Simulation summary

Within ωB97M-V/SMD//B3LYP-D4, the first intermediate of Mo–O bond scission in MoO<sub>2</sub>(OH)-OMoO<sub>2</sub>OH (MoO<sub>3</sub> cluster model) by H<sub>3</sub>PO<sub>4</sub> in water (4 further explicit waters, etchant at 1 mol/L, a path on which the metal first binds the new group; at this point: with the bond whole and a new group other than water on the metal) is found to have a Mo-O Wiberg bond order (bond to the leaving group) of 0.65, an intrinsic atomic orbital charge on the central Mo of 1.88 e and an intrinsic atomic orbital charge on the leaving O of -0.79 e.